Within GGA-PBEsol, the lutetium tungsten oxide LuWO₄ (space group P2/c) is found to have an average DOS within approximately ±0.4 eV of the Fermi level of 0.429 states/eV per atom. SnGe5C2 (space group Cm) was studied in HISS, where its average DOS within approximately ±0.4 eV of the Fermi level equals 0.008 states/eV per atom. Within r²SCAN, a neutral Ni vacancy defect (Vac_Ni) in Ir-Co-Ni compound IrCo₂Ni (space group I-4m2) (cell size N_atoms = 32) is found to have an average DOS within approximately ±0.4 eV of the Fermi level of 0.790 states/eV per atom, a DOS spin polarization near E_F of -46.91 %, a net magnetic moment of the simulation cell (spin only) of 44.88 μ_B and a largest atomic spin magnetic moment of 2.143 μ_B. Within LDA, the tantalum tungsten molybdenum arsenide TaW₂MoAs₆ (space group Cm) is found to have an average DOS within approximately ±0.4 eV of the Fermi level of 0.425 states/eV per atom. Within optB88-vdW, Si substituting for Ge in SrAuCuGe2 (space group I-4m2) (1 in 10) is found to have an average DOS within approximately ±0.4 eV of the Fermi level of 0.323 states/eV per atom. Neutral interstitial N (Nᵢ) in Ag-Al compound Ag₄Al₇ (space group P1) (cell size N_atoms = 33) was studied in r2SCAN+rVV10, where its average DOS within approximately ±0.4 eV of the Fermi level equals 0.290 states/eV per atom. the lanthanum nickel gold antimonide La₂Ni₄AuSb₃ (space group P-4m2) was studied in GGA-PBEsol, where its average DOS within approximately ±0.4 eV of the Fermi level equals 0.584 states/eV per atom. Within LDA, ScZr4Se8 (space group R-3m) is found to have an average DOS within approximately ±0.4 eV of the Fermi level of 0.432 states/eV per atom. Within GGA-PBEsol, Fe2CoNi5 (space group Cmmm) is found to have an average DOS within approximately ±0.4 eV of the Fermi level of 0.812 states/eV per atom, a DOS spin polarization near E_F of -51.03 %, an isotropic shear modulus μ (Hill approximation) of 116.6 GPa, a VRH-averaged elastic modulus E of 299.0 GPa, a max. Γ phonon freq. (computed cell) of 292.2 1/cm and a largest atomic spin magnetic moment of 2.789 μ_B. Within rev-vdW-DF2, a neutral Y interstitial (Yᵢ) in yttrium platinum phosphide YPt₃P (space group Pm) (cell size N_atoms = 30) is found to have an average DOS within approximately ±0.4 eV of the Fermi level of 0.396 states/eV per atom. S substituting for Se (site 4 of 7) in Mo3VSe7Te (space group P3m1) (1 in 21) was studied in HSE06+D3(BJ), where its average DOS within approximately ±0.4 eV of the Fermi level equals 0.085 states/eV per atom, its DOS spin polarization near E_F equals 8.65 %, its net magnetic moment of the simulation cell (spin only) equals 3.092 μ_B and its largest atomic spin magnetic moment equals 1.153 μ_B. Within GGA-PBEsol, B2 IrAl (space group Pm-3m) is found to have an average DOS within approximately ±0.4 eV of the Fermi level of 0.361 states/eV per atom.